Within B3LYP-D4/C-PCM with 12 explicit outer waters, aqueous [Sb(C2H6O7P2)(OH)(H2O)2] (square pyramidal, singlet, ligand bound by 2 phosphoryl O, protonated at alcohol O and phosphoryl O ×2; ligand, in any protonation state: 1-hydroxyethane-1,1-diphosphonate) is found to have a mean bond length from Sb to the ligand's phosphoryl O of 2.086 Å, a mean bond length from Sb to hydroxide of 2.066 Å, a mean bond length from Sb to water of 2.572 Å, a number of hydrogen bonds donated to the outer waters of 5 and a number of hydrogen bonds accepted from the outer waters of 7.